Ti3V2N4 (C2/m, no. 12) by hybrid DFT (HSE06) (remark: doubtful: it includes the strain energy of another functional's geometry) → ΔEf -1.56 eV atom⁻¹
Pb7S5SeTe (Cm, no. 8) by optPBE-vdW → calculated largest energy gap near the Fermi level 0.532 eV, calculated energy of the lowest unoccupied state relative to the highest occupied state 0.532 eV
In4Al2P2Sb3As (Pm) by DFT (PBEsol) → cell volume per atom 28.1 Å³ per atom
BaRh6Si4 (P-6m2, no. 187), Ge_{Si} center (9-fold site), site fraction 1/12 by HSE12s → DOS near EF (about ±0.4 eV) 0.265 states/eV per atom
ScPdNiGa (F-43m) by DFT (PBEsol) → C44 57.05 GPa, isotropic Poisson ratio (VRH) 0.382, polycrystalline P-wave velocity 4.949 km/s, transverse wave speed cT in a polycrystalline solid 2.163 km/s, ΘD (elastic) 298.3 K
B1 UAs, (001) surface plane, 11.4 Å slab by DFT (r2SCAN) → magnetic moment 1.30 μB/atom
PtAu (P4/nmm, no. 129), neutral V_{Pt} center, Pt-rich limit, 36-atom supercell by r2SCAN+rVV10 → energy of formation 1.04 eV
Ta2RuCoNi4 (Cmmm, no. 65) by r2SCAN+rVV10 → DOS near EF (about ±0.4 eV) 0.599 states/eV per atom, mixing enthalpy with respect to Cmmm Ta2RuCo5 and Cmmm Ta2RuNi5 -11.12 meV per atom
HgZn4S3Se2 (Imm2, no. 44) by hybrid DFT (HSE06) → calculated direct gap Eg,dir 1.990 eV
Zr2Co2Al (Immm, no. 71), (100) surface plane, 6.0 Å slab by hybrid DFT (HSE06) → electron work function 4.29 eV
MnFe2CoNi2 (P4mm, no. 99), (110) surface plane, 5.2 Å slab by DFT (PBEsol) → surface energy 2.90 J/m²
Ba2MnB2O6 (C2/m), (100) surface, 12.5 Å film by DFT (r2SCAN) (remark: not the ground state) → magnetic moment 0.45 μB/atom
MnFeCo2Ni4 (C2/m, no. 12), Re_{Mn} center, site fraction 1/4 by DFT (r2SCAN) → DOS near EF (about ±0.4 eV) 0.693 states/eV per atom, spin polarization around the Fermi energy -36.29 %, net spin magnetic moment per cell 44.78 μB, maximum spin magnetic moment on a single atom 3.464 μB
Ta2W (I4/mmm, no. 139), (001) surface plane, 4.9 Å slab by WC (remark: doubtful) → DOS near EF (about ±0.2 eV) 0.750 states/eV per atom
Pd5CuAs (P4/mmm, no. 123), Ge_{As} center, site fraction 1/4 by r2SCAN+D3(BJ)-ATM → substitution energy E_sub -0.01 eV
Ti4TaRu3Cu2 (R3m, no. 160) by PET-OMAD-S (machine-learned potential) → G_VRH 38.30 GPa, VRH Young's modulus 107.3 GPa, C11 252.1 GPa, C12 152.5 GPa, C13 134.5 GPa, C33 270.1 GPa
Ta3Ge2 (P4/mbm) by r2SCAN+SOC → DOS near EF (about ±0.2 eV) 0.501 states/eV per atom
PtPd2Ag3 (P-3m1, no. 164) by SOGGA (remark: doubtful) → DOS near EF (about ±0.4 eV) 0.633 states/eV per atom
Al6Ge5 (R-3c, no. 167), P_{Ge} center (6-fold site), site fraction 1/30 by DFT (r2SCAN) → calculated largest energy gap near the Fermi level 0.568 eV, calculated energy of the lowest unoccupied state relative to the highest occupied state 0.000 eV
GeSe2 (I-42d, no. 122) by HISS → calculated largest energy gap near the Fermi level 2.927 eV, calculated energy of the lowest unoccupied state relative to the highest occupied state 2.927 eV [measured: GeSe2 (amorphous): optical gap = 2.25 eV]
WTiSiGe3 (C2, no. 5) by DFT (r2SCAN) → lattice parameter a 4.832 Å, unit-cell parameter b 8.680 Å, lattice parameter c 4.939 Å, density ρ 8.776 g/cc, mean nearest-neighbor separation 2.551 Å, conventional-cell β 119.2 degrees
PdF4, thin (100)-oriented layer, approximately 12 Å thick, with Br on the outermost F sites by DFT (PBEsol) → electron affinity 7.36 eV
MgYZn (P-62m, no. 189) by r2SCAN+rVV10 → DOS near EF (about ±0.4 eV) 0.664 states/eV per atom
CoPdP (P4/nmm, no. 129), (100) surface plane, 5.3 Å slab by r2SCAN+rVV10 → electron work function 4.92 eV
Hf3PdNiAuAl3 (P3, no. 143), neutral Au_{Al} center, pure-element reservoirs, 27-atom supercell by rMS-RPBEl (remark: doubtful: it includes the strain energy of another functional's geometry) → energy of formation 0.18 eV
MgCdS2 (Pmc21, no. 26), (110) surface plane, 14.1 Å slab by DFT (r2SCAN) → surface energy 0.53 J/m²
NiAs-type CoSb, (11-20) surface plane, 9.6 Å slab by HISS → electron work function 5.15 eV
tetragonal SrCuO2, Sc_{Sr} center, site fraction 1/8 by r2SCAN+SOC → DOS near EF (about ±0.4 eV) 0.171 states/eV per atom
AsS2 (C2, no. 5), ultrathin sheet, layer count 2 by r2SCAN+D3(BJ) → direction-averaged hole mass mh (harmonic mean) 0.488 mₑ
RuAsSe (P21, no. 4), (100) surface plane, 11.2 Å slab by DFT-LDA → electron affinity 5.23 eV
La2WMoC3 (Cm, no. 8), (010) surface plane, 6.8 Å slab by rev-vdW-DF2 → calculated bandgap 0.00 eV
LiNbO3-type ZnSnO3 (R3c, no. 161), vanadium-for-Sn substitution, site fraction 1/8 by DFT (r2SCAN) → calculated largest energy gap near the Fermi level 1.726 eV, calculated energy of the lowest unoccupied state relative to the highest occupied state 0.000 eV [measured: undoped ZnSnO3 (R3c): band gap = 3.4 eV]